[DD-RSH-CAM] Al4Sb3As (P-43m), Bi on Al's site, an ordered alloy: lowest value of q among the stable charge states = 0.00 e
[DD-RSH-CAM] Zn3MgSe4 (P-43m), phosphorus-on-zinc substitution (P_Zn), alloy with an ordered atomic arrangement (remark: a charge may not be stable): lowest value of q among the stable charge states = -2 e
[HSE] sphalerite-type CdTe, arsenic-on-cadmium substitution (As_Cd) (remark: a lower state may be missing; a charge may not be stable; a further charge may be stable): lowest value of q among the stable charge states = -1 e
[DD-RSH-CAM] tetragonal TiPbO3 (P4mm), platinum-on-lead substitution (Pt_Pb) (remark: a further charge may be stable): lowest value of q among the stable charge states = 0.00 e
[r2SCAN+rVV10 with HSE06 band edges] wurtzite CdSe (P63mc), Ir on Cd's site: lowest value of q among the stable charge states = 0.00 e
[r2SCAN+rVV10 with HSE06 band edges] α-GeTe (R3m), interstitial gold (Au_i) (remark: a lower state may be missing; this method missed its lab check): lowest value of q among the stable charge states = -1 e
[r2SCAN+rVV10 with HSE06 band edges] 1T-HfS2 (P-3m1), platinum-on-hafnium substitution (Pt_Hf) (remark: a charge may not be stable): lowest value of q among the stable charge states = -2 e
[DD-RSH-CAM] AlIn3As4 (P-43m), iridium-on-aluminum substitution (Ir_Al), alloy with an ordered atomic arrangement: lowest value of q among the stable charge states = -1 e